{"formula": "Si3N4/GaN (polar faces)", "case": "N atom (bonded to 1 H at 1.02 Å and 2 Si at 1.69 to 1.72 Å; 2.8 Å from the defect's centre; 2.8 Å into the amorphous Si3N4 from the interface at the Ga face (0001) of GaN) at an N dangling bond (backed by two Si and one Ga) (charge -1; 1.1 Å into the amorphous Si3N4 from the interface at the Ga face (0001) of GaN) in a stack", "xc": "r2SCAN ΔSCF on HSE06 geometries", "remark": "atoms' shifts narrowly missed their lab check; one small model of the interface", "N 1s binding energy shift with respect to the same atom without the defect [eV]": -0.80}
{"formula": "hydroxylated α-cristobalite SiO2(101) (single silanols, 4.9 OH/nm²)", "case": "N atom (in a molecule with no bond to the surface; bonded to 2 C and Ta; one of 5 alike) of intact adsorbed Ta(NMe2)5, adsorbed at an areal density of 0.61/nm²", "xc": "PBEsol ΔSCF on r2SCAN+rVV10 geometries", "remark": "not checked against measurements; at best metastable, as a reacted form is lower", "core-level N 1s binding-energy shift relative to N bonded to 2 C and Ta in gaseous Ta(NMe2)5, a mean over 5 such atoms [eV]": -0.03}
{"formula": "Si(100)-(2×1) with every dimer capped by one NH2 and one H, the NH2 groups aligned on one side of the row", "case": "N atom (bonded to 3 Si of the surface) of reacted NF3 (split into N (on Si) and 3 × F (on Si)), adsorbed at an areal density of 0.85/nm²", "xc": "r2SCAN ΔSCF on r2SCAN+rVV10 geometries", "remark": "not checked against measurements; other products may be lower", "N 1s chemical shift referenced to the nitrogen atom bonded to 3 F in the free NF3 molecule [eV]": -12.89, "initial-state component of the N 1s binding energy shift with respect to N coordinated by 3 F atoms in gaseous NF3 [eV]": -8.85, "final-state contribution to the N 1s core-level shift relative to N bonded to 3 F in gas-phase NF3 [eV]": -4.04}
{"formula": "pseudomorphic Al0.25Ga0.75N/GaN(0001)", "case": "N atom (bonded to 4 Ga at 1.93 to 1.97 Å; 3.2 Å from the defect's centre; 6.1 Å into the GaN from the interface at the N face (000-1) of GaN) at an N vacancy (charge +1; 6.2 Å into the GaN from the interface at the N face (000-1) of GaN) in a stack", "xc": "PBEsol ΔSCF on HSE06 geometries", "remark": "atoms' shifts narrowly missed their lab check; one small model of the interface; the alloy is an ordered stand-in", "N 1s core-level shift (CLS) from the mean binding energy inside the GaN in the absence of the defect [eV]": 0.36, "initial-state contribution to the N 1s core-level shift relative to the mean line position inside defect-free GaN [eV]": 0.45, "screening contribution to the N 1s core-level shift, referenced to the average inside the GaN without the defect [eV]": -0.09}
{"formula": "clean Mo(110)", "case": "N atom (in C2H6N; bonded to 2 C, and to 2 Mo of the surface) of reacted Ta(NMe2)5 (split into C8H24N4Ta (on Mo) and C2H6N (on Mo)), adsorbed at an areal density of 0.89/nm²", "xc": "PBEsol ΔSCF on r2SCAN+rVV10 geometries", "remark": "not checked against measurements; other products may be lower", "core-level N 1s binding-energy shift (relative to N bonded to 2 C and Ta in gaseous Ta(NMe2)5, a mean over 5 such atoms, after adding the adsorbate-free surface's work function) [eV]": 0.37}
{"formula": "w-aluminum nitride", "case": "Y(Al)-Ga(Al), charge 0, atom: N with 2 Al at 1.86 Å, 1 Ga at 1.93 Å and 1 Y at 2.19 Å, 1.9 Å from the defect", "xc": "r2SCAN ΔSCF", "remark": "such values missed their lab check", "change in nitrogen 1s binding energy from its perfect-crystal value [eV]": -0.37, "N 1s BE shift due to initial-state effects, relative to the perfect lattice [eV]": -0.11, "ΔEB(N 1s) due to final-state effects (vs. the pristine host) [eV]": -0.26}
{"formula": "bare r-TiO2(110) (rutile phase)", "case": "N atom (in C6H18HfN3; bonded to 2 C and Hf, and to Ti of the surface; one of 2 alike) of reacted Hf(NMe2)4 (split into C6H18HfN3 (on O and Ti) and C2H6N (on Ti)), adsorbed at an areal density of 0.87/nm²", "xc": "HSE06 ΔSCF on r2SCAN+rVV10 geometries", "remark": "not checked against measurements; other products may be lower", "N 1s XPS chemical shift vs. N bonded to 2 C and one Hf in gaseous tetrakis(dimethylamido)hafnium [eV]": 1.03}
{"formula": "O-covered Ir(111) (0.25 ML, fcc sites, 2×2)", "case": "N atom (in C10H28N5Ta; bonded to 2 C and Ta; N-C 1.32 to 1.47 Å, N-Ta 2.23 Å) of reacted Ta(NMe2)5 (split into C10H28N5Ta (on Ir and O) and 2 × H (on Ir)), adsorbed at an areal density of 0.98/nm²", "xc": "r2SCAN ΔSCF on r2SCAN+rVV10 geometries", "remark": "not checked against measurements; other products may be lower", "core-level N 1s binding-energy shift (relative to N bonded to 2 C and Ta in gaseous Ta(NMe2)5, a mean over 5 such atoms, after adding the adsorbate-free surface's work function) [eV]": 0.32, "initial-state part of the N 1s shift (relative to N bonded to 2 C and Ta in gaseous Ta(NMe2)5, a mean over 5 such atoms, after adding the adsorbate-free surface's work function) [eV]": 2.55, "final-state (screening) part of the N 1s shift (relative to N bonded to 2 C and Ta in gaseous Ta(NMe2)5, a mean over 5 such atoms, after adding the adsorbate-free surface's work function) [eV]": -2.23}
{"formula": "Si3N4/Al0.25Ga0.75N (polar faces)", "case": "N atom (bonded to 1 H at 1.00 Å and 2 Si at 1.67 to 1.73 Å; bonded to the added H; 3.9 Å into the amorphous Si3N4 from the interface at the N face (000-1) of Al0.25Ga0.75N) at interstitial H (charge +1; 4.7 Å into the amorphous Si3N4 from the interface at the N face (000-1) of Al0.25Ga0.75N) in a stack", "xc": "r2SCAN ΔSCF on HSE06 geometries", "remark": "atoms' shifts narrowly missed their lab check; one small model of the interface", "N 1s binding energy shift with respect to the same atom without the defect [eV]": 0.79}
{"formula": "hydroxylated monoclinic ZrO2(-111), with 4.5 bridging OH per nm²", "case": "N atom (bonded to 3 C, and to Zr of the surface) of intact adsorbed NMe3, coverage 0.75 per nm²", "xc": "r2SCAN ΔSCF on r2SCAN+rVV10 geometries", "remark": "not checked against measurements", "core-level N 1s binding-energy shift (relative to N bonded to 3 C in gaseous NMe3) [eV]": -0.26, "initial-state part of the N 1s shift (relative to N bonded to 3 C in gaseous NMe3) [eV]": 1.26, "final-state (screening) part of the N 1s shift (relative to N bonded to 3 C in gaseous NMe3) [eV]": -1.52}
{"formula": "TiN(001)/monoclinic HfO2(010)/TiN(001) capacitor with excess oxygen (3.7 atoms/nm²)", "case": "N atom (bonded to 5 Ti at 2.04 to 2.11 Å; 2.2 Å from the defect's centre; 4.2 Å into the electrode from the electrode's other outer plane) at a Ti vacancy (4.2 Å into the electrode from the electrode's outer plane) in a stack", "xc": "r2SCAN ΔSCF", "remark": "atoms' shifts narrowly missed their lab check; one small model of the interface", "N 1s binding energy shift with respect to the same atom without the defect [eV]": -0.59}
{"formula": "α-Al2O3 with a hydroxylated (1-102) facet carrying terminal OH at 4.1 nm⁻² and bridged OH at 4.1 nm⁻²", "case": "N atom (bonded to 2 H and C, and to Al of the surface; donating 2 H bonds to O) of intact adsorbed aniline, adsorbed at an areal density of 0.82/nm²", "xc": "PBEsol ΔSCF on r2SCAN+rVV10 geometries", "remark": "not checked against measurements", "ΔEB(N 1s) relative to N bound to 2 H and C in aniline vapor [eV]": -0.81}